tetragonal Al2GaP2Sb (I-4m2), at 4 GPa / DFT-LDA / calculated Eg^dir 0.938 eV